We ran DFT-r2SCAN on As substituting for Si at the Σ5 (310)[001] symmetric tilt grain boundary in diamond-cubic Si (substituting for Si 0.4 Å from the boundary plane, charge 0, one solute atom per 0.94 nm²) (remark: not checked against measurements; a carrier is delocalized, so it depends on the cell's size) and found that its E_seg relative to a substitutional site in bulk Si (negative if bound) is -0.05 eV.